DFT results

| Compound | Case | Theory | Remark | Result |
|---|---|---|---|---|
| bare Cu(111) | inhibitor layer of butylsilane (bound by SiH3(nBu) → SiC4H11* + ½ H2), 1.48 nm² cell | optB88-vdW//r2SCAN+rVV10 | r2SCAN+rVV10 missed its lab check on layers' densities and losses; a denser layer of further products may form | reaction energy per additional molecule on increasing the coverage from 5.4 to 6.1 nm⁻² -1.06 eV |
| an extra Mg atom in organosilicate glass (SiCOH) with one methyl group to three Si | mean over cells' lowest sites | HSE06 on r2SCAN geometries | not checked against measurements; the glass is a bond-switching model | (+2/0) level relative to the valence band maximum 4.02 eV |
| InGaZnO₄:Nb (R3m) at a doping concentration of 7.7×10²⁰ cm⁻³ (6.25% of Zn replaced) | crystalline, Ga and Zn in distinct layers, ordered neutral dopants, lattice constants fixed at pristine r2SCAN values, SOC neglected | LAK on r2SCAN geometries | the same calculation in HSE06 missed its lab check; dopant states pin the Fermi level, so the carrier count is an estimate | Moss–Burstein shift from rigid-band filling of the pure host to the same electron concentration 1.167 eV; optical effective mass for the same electron doping modeled by a rigid Fermi-level shift in the undoped host 0.426 m₀; unscreened plasmon energy of the undoped host at matched electron density in the rigid-band approximation (RBA) 1.86 eV |
| adsorbed SiH(CH₃)₃ on Mo(110) | - | rev-vdW-DF2 | this method missed its lab check; some starts fell apart, so it may be short-lived | Ead (negative = bound) -0.42 eV; formation energy taking CH₄(g), SiH₄(g) and H₂(g) as reference states 0.26 eV |
| gas-phase reaction In(hfac) → In + hfac | hfac: hexafluoroacetylacetonato | r2SCAN-D4//PBE0-D3(BJ) | not checked against measurements; spin-orbit coupling is treated only roughly | enthalpy of bond dissociation at 298 K 412.8 kJ/mol |
| single Ir adatom on bare Si0.5Ge0.5(100), with buckled dimers (p(2×2)) | adsorbate–surface reactions permitted | DFT (PBEsol) | the same calculation in r2SCAN+rVV10 missed its lab check; an atom lies within the surface; it reacts with the surface, and a lower structure may well be missing | energy gain on adsorption of an isolated atom, E(slab) + E(free atom) − E(adatom/slab) 7.39 eV |
| bond scission of adsorbed CH₃C(O)₂CHC(CH₃)O that gives CH₃C(O)₂CHC(CH₂)O* and H* on ruthenium (101̄5) | - | RPBE//rev-vdW-DF2 | not checked against measurements | surface reaction energy ΔE, each adsorbate in its own cell -0.52 eV |
| sigma-3 asymmetric tilt grain boundary (221̄)/(001) with tilt axis [11̄0] in fcc Al | - | LAK + Landauer transport | the same calculation in r2SCAN missed its lab check | RA product 0.243 fΩ m²; average reflection probability R for electrons incident from the (221̄) grain 22.7 %; average reflection probability R for electrons incident from the (001) grain 27.9 %; area-normalised Landauer conductance, G/A 1.041 ×10¹⁵ S/m² |
| rutile TiO2 with 1 Zn for Ti and 1 O vacancy in 8 formula units | lowest arrangement found, stress-free, space group Cm, the ideal rutile cell's axes a ≤ b | r2SCAN+rVV10 | this method missed its lab check; the cell is polar, so this may be a frozen ferroelectric's response; undoped rutile TiO2 comes out much too soft | soft-mode frequency along the a axis 107 cm⁻¹; wavenumber of the soft transverse optical phonon polarised along b 107 cm⁻¹; soft-mode wavenumber along c 122 cm⁻¹; soft-mode fraction of the ionic dielectric constant along a 0.21; Δε_soft/ε_ion along b 0.21; ratio of the soft-mode dielectric strength to the ionic permittivity along c 0.40 |
| (0001) surface of LaF₃ | reaction La* + 3 F* + 2 Zn(C2H5)2(g) → La vacancy + LaF(C2H5)2(g) + 2 ZnF(C2H5)(g) at a top La atom (originally bonded to 9 F), 1.33 nm² supercell | r2SCAN+rVV10 | this method missed its lab check on which materials etch | overall ΔE per removed atom 9.24 eV |
| amorphous InGaZnO4 of low density (5.24 g/cm³) | O atom (bonded to 4 In; 2.94 Å from the defect) at an O vacancy holding one H (charge +1; as H on metal; the missing O was bonded to 1 In and 2 Zn; nearest metals Zn at 1.8 Å, In at 2.2 Å, Zn at 2.9 Å, Ga at 3.1 Å and Ga at 3.2 Å) | LAK on r2SCAN geometries | such values missed their lab check; a learned potential made the glass | oxygen-17 quadrupolar coupling C_Q 2.10 MHz |
| (0001)-oriented β-Si₃N₄ with surface concentrations of 6.0 × 10¹⁴ NH₂/cm² and 6.0 × 10¹⁴ NH/cm² | C atom (in C4H15HfN4; bonded to 3 H and N; one of 4 alike) of the adsorbed product of the step N-Hf(NMe2)3* + N2H4 → N-Hf(NMe2)2(NHNH2)* + HNMe2 (earlier: Hf(NMe2)4 binds at N-H and loses NMe2 as HNMe2), at a coverage of 0.67/nm² | PBEsol ΔSCF on r2SCAN+rVV10 geometries | not checked against measurements; the product may have lower forms | C 1s XPS chemical shift vs. C bonded to 3 H and one N in gaseous tetrakis(dimethylamido)hafnium -1.74 eV |